Calculated properties

Q: What does PBEsol+DMFT give for HfMnIr₂Co₂Al₂ (P4̄m2, no. 115)?
A: The largest lasting moment of a d shell in the paramagnet is 3.436 μB and the largest instantaneous moment of a d shell is 3.619 μB.

Q: What does PBEsol+DMFT give for MnAl₃ (P4₂/mnm, no. 136)?
A: The largest lasting moment of a d shell in the paramagnet is 0.791 μB, the largest instantaneous moment of a d shell is 1.998 μB and the mass enhancement of the quasiparticles is 1.844.

Task: estimate the PBEsol+DMFT result for WVS₃Se (Imm2, no. 44).
Answer: largest lasting moment of a d shell in the paramagnet 0.526 μB and largest instantaneous moment of a d shell 1.845 μB

Q: What does PBEsol+DMFT give for TiSb₄ (Cmmm, no. 65)?
A: The largest lasting moment of a d shell in the paramagnet is 0.319 μB, the largest instantaneous moment of a d shell is 1.694 μB and the mass enhancement of the quasiparticles is 1.232.

Task: estimate the PBEsol+DMFT result for RuNi₈ (I4/mmm, no. 139).
Answer: largest lasting moment of a d shell in the paramagnet 0.476 μB, largest instantaneous moment of a d shell 1.593 μB and mass enhancement of the quasiparticles 1.893

Q: What does PBEsol+DMFT give for the (101̄0) BaRuV₂O₈ surface (P3̄m1, no. 164) (9.5 Å thin film)?
A: The largest lasting moment of a d shell in the paramagnet is 0.892 μB and the largest instantaneous moment of a d shell is 1.664 μB.

Q: What does PBEsol+DMFT give for the (001) Pt₂Pd₂Ni₅ surface (C2/m, no. 12) (11.0 Å thin film)?
A: The largest lasting moment of a d shell in the paramagnet is 0.695 μB, the largest instantaneous moment of a d shell is 1.068 μB and the mass enhancement of the quasiparticles is 2.346.

Task: estimate the PBEsol+DMFT result for a neutral germanium-site vacancy in Fe₃GaGe₂ (P6/mmm, no. 191) (calculated in a cell of 36 atoms).
Answer: largest lasting moment of a d shell in the paramagnet 1.578 μB and largest instantaneous moment of a d shell 2.208 μB